Simulation summary

the hafnium zirconium palladium arsenide HfZr₂Pd₄As₄ (Pm, #6) was studied in HSE06 with spin–orbit coupling, where its undoped electrical conductivity normalised by relaxation time τ (third principal axis, 300 K) equals 13 ×10¹⁸ per Ω m s, its undoped electrical conductivity normalised by relaxation time τ (third principal axis, 600 K) equals 14 ×10¹⁸ per Ω m s and its undoped electrical conductivity normalised by relaxation time τ (third principal axis, 900 K) equals 15 ×10¹⁸ per Ω m s. the lanthanum nickel boride LaNi₄B (P6/mmm, #191) was studied in DFT-r2SCAN, where its Drude plasma frequency in the a direction equals 2.4 eV and its plasma energy along the c axis equals 4.8 eV. Ba3Dy4O9 (R32) was studied in DFT-r2SCAN, where its piezoelectric stress coefficient e33 maximized over crystal orientation equals 0.04 C/m², its maximum longitudinal piezoelectric coefficient d33* equals 0.2 pC/N, its max. piezo charge constant d (shear mode) equals 4.5 pC/N, its magnitude of the hydrostatic piezoelectric coefficient dh equals 0.0 pC/N, its largest longitudinal piezoelectric voltage constant equals 1.0 mV m/N and its highest electromechanical coupling constant K² (thickness mode) equals 0.0 %. Within DFT-r2SCAN, B₃Be₄CsO₉ (Pnma, #62) (for T = 600 K) is found to have a κL,a of 2.8 W/mK, a κL along b of 2.7 W/mK and a lattice part of the thermal conductivity along c of 2.1 W/mK. Ba₆N₆ORu₂ (R-3, #148) was studied in DFT-r2SCAN, where its volume equals 21.5 Å3/atom. Within r2SCAN and r2SCAN+rVV10, the barium lanthanum silver telluride BaLaAgTe₃ (P2₁/m, #11) is found to have an ion-clamped dielectric constant of 7.10, an ionic permittivity of 6.47, a refractive index n of 2.67, a birefringence Δn of 0.181, a reflectance in the transparent region below the gap of 0.206 and an electronic polarizability of 34.2 Å³ per formula unit. Within DFT-r2SCAN, the calcium gallium oxide CaGa₂O₄ (Pna2₁, #33) (remark: signs depend on the cell's orientation) is found to have a SHG tensor component d33 of 0.44 pm/V, a SHG tensor component d32 of -0.20 pm/V and a SHG tensor component d31 of 0.12 pm/V. Within r2SCAN with spin–orbit coupling, conduction electrons in barium calcium gallium arsenide Ba₂CaGa₂As₄ (C2/m, #12) (remark: The undoped crystal's own electrons and holes change the coefficient by 10 μV/K or more up to 10¹⁸ per cm³ at 300 K, up to 10¹⁹ at 600 K and up to 10²⁰ at 900 K, and the second set's often at heavier doping and lower temperature too. Those values hang on the gap, and on giving electrons and holes the same relaxation time. r2SCAN usually makes a gap too narrow. HSE06 gives these bands a gap of 0.52 eV) is found to have a thermoelectric power at 600 K and a carrier density of 1e+18 cm⁻³ of -122 μV/K, a thermoelectric power at 600 K and a carrier density of 1e+19 cm⁻³ of -199 μV/K, a thermoelectric power at 600 K and a carrier density of 1e+20 cm⁻³ of -172 μV/K and a thermoelectric power at 600 K and a carrier density of 1e+21 cm⁻³ of -26 μV/K. Within HSE06 with spin–orbit coupling, Ag₂SeSiTe₂ (Cmc2₁, #36) is found to have a relaxation-time-normalized electrical conductivity of the undoped crystal parallel to the a axis at 600 K of 0.00015 ×10¹⁸ per Ω m s, a relaxation-time-normalized electrical conductivity of the undoped crystal parallel to the a axis at 900 K of 0.0071 ×10¹⁸ per Ω m s, a conductivity-to-relaxation-time ratio (undoped, b direction, 600 K) of 0.00010 ×10¹⁸ per Ω m s, a conductivity-to-relaxation-time ratio (undoped, b direction, 900 K) of 0.0049 ×10¹⁸ per Ω m s, a c-axis electrical conductivity per relaxation time σ/τ of the undoped material at 600 K of 0.00025 ×10¹⁸ per Ω m s and a c-axis electrical conductivity per relaxation time σ/τ of the undoped material at 900 K of 0.011 ×10¹⁸ per Ω m s. BrO₄TmW (P-1, #2) was studied in DFT-r2SCAN, where its highest infrared-active longitudinal optical mode frequency equals 1005 1/cm. Within DFT-r2SCAN, RbVO₂(SO₄)·3H₂O (P2₁, #4) (remark: signs depend on the cell's orientation) is found to have a piezoelectric polarisation per unit strain, e14 of 0.04 C/m², a piezoelectric polarisation per unit strain, e16 of -0.16 C/m², a piezoelectric polarisation per unit strain, e21 of -0.03 C/m², a piezoelectric polarisation per unit strain, e22 of -0.18 C/m², a piezoelectric polarisation per unit strain, e23 of -0.21 C/m² and a piezoelectric polarisation per unit strain, e25 of 0.06 C/m². Conduction electrons in LiBr·H₂O (Cmcm, #63) was studied in HSE06 with spin–orbit coupling, where its thermoelectric power at 600 K and a carrier density of 1e+18 cm⁻³ equals -462 μV/K, its thermoelectric power at 600 K and a carrier density of 1e+19 cm⁻³ equals -268 μV/K and its thermoelectric power at 600 K and a carrier density of 1e+20 cm⁻³ equals -103 μV/K.